First-principles data

| crystal | symmetry | functional | total magnetic moment per atom [μB per atom] |
|---|---|---|---|
| W₆LiCCl₁₈ | P1, #1 | r2SCAN+U | 0.00 |
| Rb4RhGeCl12 | P4/mmm | r2SCAN+rVV10 | 0.00 |